Simulation summary

C₁₂H₉Cl₄NO in P1̄ / r²SCAN+rVV10 / electrons per atom (filled shells, N 2p) 4.1 / band centre from the valence band top (filled shells, N 2p) -5.59 eV / electrons per atom (filled shells, Cl 3p) 5.0 / band centre from the valence band top (filled shells, Cl 3p) -3.47 eV